{"formula": "hexagonal RbAlSbH", "sg": "P6₃mc", "xc": "DFT (PBEsol)", "bulk modulus B0 [GPa]": 28}